{"compound": "LaBO₃", "space_group": "Pnma, No. 62", "method": "HSE06 with independent particles", "constringence from HSE06 hybrid-functional bands": 58.4, "electronic dielectric constant ε∞ (HSE06, IPA)": 3.29, "HSE06 absorption coefficient at 193 nm [per μm]": 0}
{"compound": "SnVO₄", "space_group": "Cmmm, No. 65", "method": "HSE06 with independent particles", "constringence from HSE06 hybrid-functional bands": 13.9, "electronic dielectric constant ε∞ (HSE06, IPA)": 4.82, "HSE06 absorption coefficient at 193 nm [per μm]": 61.02}
{"compound": "AlSiO₃", "space_group": "P3̄1m, No. 162", "method": "HSE06 with independent particles", "constringence from HSE06 hybrid-functional bands": 64.4, "electronic dielectric constant ε∞ (HSE06, IPA)": 2.81, "HSE06 absorption coefficient at 248 nm [per μm]": 0}
{"compound": "KMnF₄", "space_group": "P4/mmm, No. 123", "method": "HSE06 with independent particles", "constringence from HSE06 hybrid-functional bands": 23.9, "electronic dielectric constant ε∞ (HSE06, IPA)": 2.16, "HSE06 absorption coefficient at 193 nm [per μm]": 14.65}
{"compound": "Na₂CrO₄", "space_group": "Cmcm, No. 63", "method": "HSE06 with independent particles", "constringence from HSE06 hybrid-functional bands": 18.9, "electronic dielectric constant ε∞ (HSE06, IPA)": 3.46, "HSE06 absorption coefficient at 193 nm [per μm]": 53.14}
{"compound": "Bi₂WO₆", "space_group": "C2/m, No. 12", "method": "HSE06 with independent particles", "constringence from HSE06 hybrid-functional bands": 19.2, "electronic dielectric constant ε∞ (HSE06, IPA)": 5.50, "HSE06 absorption coefficient at 248 nm [per μm]": 39.03}
{"compound": "Ca₃MnO₄", "space_group": "C2/m, No. 12", "method": "HSE06 with independent particles", "constringence from HSE06 hybrid-functional bands": 41.1, "electronic dielectric constant ε∞ (HSE06, IPA)": 3.39, "HSE06 absorption coefficient at 193 nm [per μm]": 24.77}
{"compound": "K2NaMoF6", "space_group": "Fm-3m", "method": "HSE06 with independent particles", "constringence from HSE06 hybrid-functional bands": 86.8, "electronic dielectric constant ε∞ (HSE06, IPA)": 2.11, "HSE06 absorption coefficient at 193 nm [per μm]": 0.055}
{"compound": "Rb₂KCrCl₆", "space_group": "Fm3̄m, No. 225", "method": "HSE06 with independent particles", "constringence from HSE06 hybrid-functional bands": 30.5, "electronic dielectric constant ε∞ (HSE06, IPA)": 2.73, "HSE06 absorption coefficient at 193 nm [per μm]": 46.66}
{"compound": "monoclinic ScOF", "space_group": "P2₁/c, No. 14", "method": "HSE06 with independent particles", "constringence from HSE06 hybrid-functional bands": 51.0, "electronic dielectric constant ε∞ (HSE06, IPA)": 3.15, "HSE06 absorption coefficient at 193 nm [per μm]": 0}
{"compound": "K₃MoF₆", "space_group": "Fm3̄m, No. 225", "method": "HSE06 with independent particles", "constringence from HSE06 hybrid-functional bands": 83.5, "electronic dielectric constant ε∞ (HSE06, IPA)": 2.03, "HSE06 absorption coefficient at 193 nm [per μm]": 0.0431}
{"compound": "MgTeO₄", "space_group": "P2/c, No. 13", "method": "HSE06 with independent particles", "constringence from HSE06 hybrid-functional bands": 36.4, "electronic dielectric constant ε∞ (HSE06, IPA)": 3.43, "HSE06 absorption coefficient at 193 nm [per μm]": 20.42}
{"compound": "Cs₂KCrCl₆", "space_group": "Fm3̄m, No. 225", "method": "HSE06 with independent particles", "constringence from HSE06 hybrid-functional bands": 31.5, "electronic dielectric constant ε∞ (HSE06, IPA)": 2.83, "HSE06 absorption coefficient at 193 nm [per μm]": 55.35}
{"compound": "Rb₂PdF₅", "space_group": "P4/mmm, No. 123", "method": "HSE06 with independent particles", "constringence from HSE06 hybrid-functional bands": 3.0, "electronic dielectric constant ε∞ (HSE06, IPA)": 2.69, "HSE06 absorption coefficient at 193 nm [per μm]": 34.59}
{"compound": "NaCa₃RuO₆", "space_group": "R3̄c, No. 167", "method": "HSE06 with independent particles", "constringence from HSE06 hybrid-functional bands": 7.7, "electronic dielectric constant ε∞ (HSE06, IPA)": 4.39, "HSE06 absorption coefficient at 193 nm [per μm]": 47.42}
{"compound": "Tl₂MoF₅", "space_group": "C2/c, No. 15", "method": "HSE06 with independent particles", "constringence from HSE06 hybrid-functional bands": 27.1, "electronic dielectric constant ε∞ (HSE06, IPA)": 3.17, "HSE06 absorption coefficient at 193 nm [per μm]": 65.79}